Computed values

Task: estimate the WC result for the (101̄0) surface of Ru₃Zr₂Hf (space group P3̄m1, no. 164) (film 11.8 angstroms in thickness).
Answer: near-Fermi-level density of states (DOS, window half-width ≈ 0.2 eV) 0.472 states/eV per atom

Q: What does DFT-PBEsol give for the (101̄0) surface of Sn₂Al₃RuSc₃ (space group P6̄2m, no. 189) (film 18.0 angstroms in thickness)?
A: The computed band-gap energy is 0.00 eV.

Task: estimate the hybrid DFT (HSE06) result for PbSi8C (space group Cm).
Answer: computed band-gap energy 0.00 eV

Task: estimate the DFT (r2SCAN) result for a neutral vacant chromium site (Va_Cr) (next to 2 Cr and 6 V) in Cr₅V₃ (space group Im3̄m, no. 229) (calculated in a cell of 32 atoms).
Answer: mean outward NN displacement Δr around the defect -0.057 Å and largest displacement magnitude among host-lattice atoms 0.071 Å

Task: estimate the DFT-PBEsol result for a substitutional tantalum impurity at the scandium site (Ta_Sc) (14-fold site) in Ru₄VSc₃ (space group P4/mmm, no. 123) (substitution level 1/12) (remark: doubtful).
Answer: substitution energy -0.44 eV

Q: What does DFT-PBEsol give for the (1 1 0) surface of AlCoRh₂ (space group Fm3̄m, no. 225) (film 8.3 angstroms in thickness)?
A: The γ_surf is 2.22 J m⁻².

Task: estimate the hybrid DFT (HSE06) result for ordered Ti₂Si₀.₅Ge₀.₅WC₄ (space group Cm, no. 8) (remark: doubtful: it includes the strain energy of another functional's geometry).
Answer: formation energy referenced to the P3m1 phases of Ti₂SiWC₄ and Ti₂GeWC₄ -1.648 meV atom⁻¹

Q: What does DFT (r2SCAN) give for Ni₂RhSc₃SiGe₂ (space group Amm2, no. 38)?
A: The computed band-gap energy is 0.00 eV.